We ran DFT-r2SCAN on Fe2CoSe4 (space group #12) and found that its calculated band gap is 0.00 eV.
We ran r2SCAN+rVV10 on Al4As2Se3 (space group Imm2) and found that its volume is 24.0 Å³/atom.